crystal, symmetry, method, formation energy per atom [eV/atom]
KIBr2, #194, BEEF-vdW, -1.15